Simulation summary

At the HSE06-D3(BJ)//r²SCAN+rVV10 level, the reaction O-TiBr3* + H2O → O-TiBr2(OH)* + HBr (co-reactant's ligand exchange; following O-H* + TiBr4 → O-TiBr3* + HBr; the grafted Ti is bonded to one O of the surface) on α-cristobalite SiO2(101) at a hydroxyl coverage of 4.9 nm⁻² (one OH per silanol Si) (1.63 nm² supercell) shows a slab LUMO energy relative to vacuum after the reaction step (any gaseous product removed) of -3.55 eV.
According to HSE06-D3(BJ)//r²SCAN+rVV10, the reaction O-H* + TiF4 → O-TiF3* + HF (first ligand exchange) on hydroxylated α-Al2O3(0001), with 15.3 bridging OH per nm² (1.37 nm² supercell) has a slab LUMO energy relative to vacuum after the reaction step (any gaseous product removed) of -2.23 eV.
At the r²SCAN+rVV10 level, the etch step (*Ge)(*GeH)2Ge• + CCl4(g) → (*Ge)(*GeH)2GeCl + CCl3(g) (the dangling bond taking Cl from CCl4) on slab of Ge(110) whose top-layer atoms are each capped with one H (1.36 nm² surface cell) (remark: its k-points omit Γ, so the gap may be too wide) shows a lowest unoccupied energy level of the slab relative to vacuum after the reaction step and removal of any gaseous product of -3.07 eV.
According to HSE06-D3(BJ)//r²SCAN+rVV10, the etch step (*Si)3SiBr + MeOH(g) → (*Si)3Si(OCH3) + HBr(g) (MeOH replacing Br) on slab of Si(111) whose top-layer atoms are each capped with one Br (1.15 nm² surface cell) (remark: its k-points omit Γ, so the gap may be too wide) has a lowest unoccupied energy level of the slab relative to vacuum after the reaction step and removal of any gaseous product of -4.06 eV.
At the HSE06-D3(BJ)//r²SCAN+rVV10 level, the reaction Ga(CH3)3(g) + H* → Ga(CH3)2* + CH4(g) (exchange with a surface group; the two bonds swap partners) at a surface Ge atom next to Si on H-covered Si(001)-2×1 (2.36 nm² cell) (remark: its k-points omit Γ, so the gap may be too wide) shows a slab LUMO energy relative to vacuum after the reaction step (any gaseous product removed) of -3.03 eV.